formula & symmetry & case & theory & remark & result \\
\hline
CoSSb(210) surface & P2$_1$3 & terminated by Co over Sb$_2$S$_2$, from the bulk band edges & DFT-HSE06 & - & ionization potential 5.45 eV \\
AgAuO2 & P21/c & C on O's site, in equilibrium with the phases into which the crystal would decompose & r2SCAN with HSE06 band edges & further charges may be stable & formation energy with Fermi level in mid gap 7.32 eV \\